crystal & space group & case & lab value & functional & result \\
\hline
Sc$_{6}$Li$_{2}$CdGa$_{3}$ & Immm & - & - & r2SCAN meta-GGA & density ρ 4.296 g/cm³; mean NN distance 2.893 angstrom; cell length a 4.788 angstrom; lattice parameter b 6.785 angstrom; lattice constant c 14.40 angstrom; average distance between Cd and its 8 nearest neighbours 2.950 angstrom \\
Mg3CdS4 & P-43m & -0.75% uniaxial strain along [001] & - & r2SCAN meta-GGA & density ρ 2.803 g/cm³; mean NN distance 2.460 angstrom; shortest Mg–neighbor distance in the first coordination shell 2.448 angstrom; distance from magnesium to the furthest atom in its first coordination sphere 2.448 angstrom; avg. transverse strain ε$_{T}$ 0.312 % \\
Ta2NbN3 & P-62c & - & - & r2SCAN meta-GGA & density ρ 12.06 g/cm³; mean NN distance 2.079 angstrom; cell length a 5.209 angstrom; lattice constant c 5.824 angstrom; average distance between Ta and its 3 nearest neighbours 2.102 angstrom; average distance between Nb and its 3 nearest neighbours 2.169 angstrom \\
Hf$_{2}$Sn & P6$_{3}$/mmc & - & - & r2SCAN meta-GGA & density ρ 12.35 g/cm³; mean NN distance 2.909 angstrom; cell length a 4.998 angstrom; lattice constant c 5.912 angstrom; avg. 1NN shell distance (Hf site) 3.153 angstrom \\
Ga$_{4}$Al$_{4}$NAs$_{7}$ & R3m & - & - & r2SCAN meta-GGA & density ρ 4.501 g/cm³; mean NN distance 2.350 angstrom; cell length a 3.931 angstrom; lattice constant c 76.53 angstrom; mean distance between the gallium site and the 4 closest atoms 2.411 angstrom \\
Zr$_{2}$TiS$_{3}$H$_{3}$Cl$_{3}$ & Cm & - & - & r²SCAN+D3(BJ) & density ρ 3.732 g/cm³; mean NN distance 2.225 angstrom; cell length a 5.925 angstrom; lattice parameter b 10.26 angstrom; lattice constant c 6.677 angstrom; lattice parameter β (conventional cell) 107.2 ° \\
Ni$_{2}$AgZn & P4/mmm & - & - & r2SCAN meta-GGA & density ρ 9.552 g/cm³; mean NN distance 2.495 angstrom; cell length a 2.838 angstrom; lattice constant c 6.273 angstrom; mean distance between the nickel site and the 13 closest atoms 2.656 angstrom \\
Mg3Hf2ZrNi6 & Immm & - & - & r2SCAN meta-GGA & density ρ 8.195 g/cm³; mean NN distance 2.663 angstrom; cell length a 4.374 angstrom; lattice parameter b 6.168 angstrom; lattice constant c 13.12 angstrom; average distance between Zr and its 8 nearest neighbours 2.691 angstrom \\
aluminum monophosphide & P4$_{2}$/mnm & - & AlP (zincblende, F-43m): density = 2.401 g/cm³ & r2SCAN meta-GGA & density ρ 2.238 g/cm³; mean NN distance 2.355 angstrom; cell length a 6.642 angstrom; lattice constant c 3.899 angstrom; min. NN distance for Al 2.355 angstrom \\
SrPbSO$_{6}$ & P312 & - & - & r2SCAN meta-GGA & density ρ 5.803 g/cm³; mean NN distance 1.835 angstrom; cell length a 5.180 angstrom; lattice constant c 5.207 angstrom; mean distance between the lead site and the 6 closest atoms 2.159 angstrom \\
Pb5SSeTe3 & No. 160 & - & - & HSE06 hybrid DFT & density ρ 6.028 g/cm³; mean NN distance 2.932 angstrom; cell length a 4.324 angstrom; lattice constant c 78.10 angstrom; mean distance between the lead site and the 4 closest atoms 3.119 angstrom \\
cubic antiperovskite Ca$_{3}$GeO & - & [001] axis strained uniaxially by +1.5% & - & HSE06 hybrid DFT & density ρ 3.271 g/cm³; mean NN distance 2.556 angstrom; shortest O–neighbor distance in the first coordination shell 2.353 angstrom; distance from oxygen to the furthest atom in its first coordination sphere 2.394 angstrom; avg. transverse strain ε$_{T}$ -0.236 % \\
WNb2VC4 & Pmm2 & - & - & r2SCAN meta-GGA & density ρ 9.065 g/cm³; mean NN distance 2.180 angstrom; cell length a 2.972 angstrom; lattice parameter b 5.611 angstrom; lattice constant c 5.149 angstrom; mean distance between the niobium site and the 6 closest atoms 2.253 angstrom \\
Y$_{2}$AlC & R$\bar{3}$m & - & - & r2SCAN meta-GGA & density ρ 4.108 g/cm³; mean NN distance 2.684 angstrom; cell length a 3.578 angstrom; lattice constant c 23.72 angstrom; mean distance between the aluminum site and the 12 closest atoms 3.445 angstrom \\
KHgBiBr$_{3}$Cl$_{3}$ & P1 & - & - & r2SCAN meta-GGA & density ρ 4.222 g/cm³; mean NN distance 2.717 angstrom; lattice constant c 7.312 angstrom; mean distance between the potassium site and the 6 closest atoms 3.249 angstrom \\
VIr2Rh & P4/mmm & - & - & r2SCAN meta-GGA & density ρ 16.33 g/cm³; mean NN distance 2.681 angstrom; average distance between Ir and its 12 nearest neighbours 2.685 angstrom; average distance between Rh and its 12 nearest neighbours 2.685 angstrom \\
Hf2Pt3Al & R-3m & - & - & r2SCAN meta-GGA & density ρ 15.96 g/cm³; mean NN distance 2.696 angstrom; cell length a 5.326 angstrom; lattice constant c 12.31 angstrom; mean distance between the hafnium site and the 16 closest atoms 3.099 angstrom \\
ordered HgS$_{0.6}$Te$_{0.4}$ & R3m & - & - & r2SCAN meta-GGA & density ρ 7.591 g/cm³; mean NN distance 2.638 angstrom; cell length a 4.371 angstrom; lattice constant c 53.71 angstrom; mean distance between the mercury site and the 4 closest atoms 2.686 angstrom \\
K$_{2}$PbBi$_{2}$ & Ibam & - & - & r2SCAN meta-GGA & density ρ 5.309 g/cm³; mean NN distance 3.269 angstrom; cell length a 7.655 angstrom; lattice parameter b 14.73 angstrom; lattice constant c 7.802 angstrom; average distance between Bi and its 2 nearest neighbours 3.018 angstrom \\
La$_{5}$Si$_{2}$O$_{12}$ & C2/m & - & - & r2SCAN meta-GGA & density ρ 5.742 g/cm³; mean NN distance 2.080 angstrom; cell length a 12.64 angstrom; lattice parameter b 5.809 angstrom; lattice constant c 7.773 angstrom; lattice parameter β (conventional cell) 107.2 ° \\
Ti$_{4}$NiPd & P4/mmm & - & - & r2SCAN meta-GGA & density ρ 6.495 g/cm³; mean NN distance 2.673 angstrom; cell length a 3.037 angstrom; lattice constant c 9.884 angstrom; mean distance between the nickel site and the 8 closest atoms 2.614 angstrom \\
Ni$_{6}$Ge$_{2}$Si & P$\bar{6}$ & - & - & GGA-PBEsol & density ρ 8.606 g/cm³; mean NN distance 2.341 angstrom; cell length a 6.475 angstrom; lattice constant c 2.793 angstrom; avg. 1NN shell distance (Ni site) 2.481 angstrom \\
CsRbAs2H2 & Cm & - & - & HSE06 hybrid DFT & density ρ 3.547 g/cm³; mean NN distance 2.039 angstrom; average distance between Cs and its 3 nearest neighbours 3.071 angstrom; average distance between Rb and its 3 nearest neighbours 3.020 angstrom \\
CuZrSn & P6$_{3}$mc & - & - & r2SCAN meta-GGA & density ρ 8.063 g/cm³; mean NN distance 2.690 angstrom; cell length a 4.451 angstrom; lattice constant c 6.565 angstrom; mean distance between the zirconium site and the 14 closest atoms 3.091 angstrom \\